| compound | symmetry | functional | result |
|---|---|---|---|
| NbVO4 | C2221 | r²SCAN+U | average Bader volume per Nb atom 9.0 Å³; average Bader volume per V atom 8.2 Å³; average Bader volume per O atom 14.0 Å³ |
| La5Rh2In | I4/mcm | DFT-r2SCAN | average Bader volume per La atom 26.9 Å³; average Bader volume per Rh atom 29.1 Å³; average Bader volume per In atom 42.5 Å³ |
| C10H12AgF3N2O2 | P-1 | r²SCAN+rVV10 | average Bader volume per Ag atom 20.1 Å³; average Bader volume per C atom 8.0 Å³; average Bader volume per O atom 16.6 Å³; average Bader volume per N atom 13.1 Å³; average Bader volume per H atom 5.9 Å³; average Bader volume per F atom 14.8 Å³ |
| KAsO3 | P-1 | DFT-r2SCAN | average Bader volume per K atom 20.4 Å³; average Bader volume per As atom 8.3 Å³; average Bader volume per O atom 18.6 Å³ |
| ordered Rb0.5K0.5AsS2 | C2 | r²SCAN+rVV10 | average Bader volume per Rb atom 27.9 Å³; average Bader volume per K atom 22.8 Å³; average Bader volume per As atom 23.6 Å³; average Bader volume per S atom 33.2 Å³ |
| Y6MnGe2S14 | P3 | DFT-r2SCAN | average Bader volume per Y atom 14.6 Å³; average Bader volume per Mn atom 10.9 Å³; average Bader volume per Ge atom 11.8 Å³; average Bader volume per S atom 26.1 Å³ |
| TiGeMoO6 | P-31c | r²SCAN+U | average Bader volume per Ti atom 6.7 Å³; average Bader volume per Ge atom 6.0 Å³; average Bader volume per Mo atom 10.7 Å³; average Bader volume per O atom 11.6 Å³ |
| CaPdGa4 | Cmcm | DFT-r2SCAN | average Bader volume per Ca atom 13.5 Å³; average Bader volume per Pd atom 20.8 Å³; average Bader volume per Ga atom 19.0 Å³ |
| Sc3TiFe8 | R3m | DFT-r2SCAN | average Bader volume per Sc atom 10.9 Å³; average Bader volume per Ti atom 12.0 Å³; average Bader volume per Fe atom 15.8 Å³ |
| NbMnIr2 | P4/mmm | DFT-r2SCAN | average Bader volume per Nb atom 11.9 Å³; average Bader volume per Mn atom 10.2 Å³; average Bader volume per Ir atom 18.6 Å³ |
| ordered Sr0.5Ca0.5PtSn2 | Amm2 | DFT-r2SCAN | average Bader volume per Sr atom 18.9 Å³; average Bader volume per Ca atom 15.0 Å³; average Bader volume per Pt atom 26.9 Å³; average Bader volume per Sn atom 26.3 Å³ |
| Cs3Na3PbBr8 | R-3m | r²SCAN+rVV10 | average Bader volume per Cs atom 38.7 Å³; average Bader volume per Na atom 10.0 Å³; average Bader volume per Pb atom 25.4 Å³; average Bader volume per Br atom 43.6 Å³ |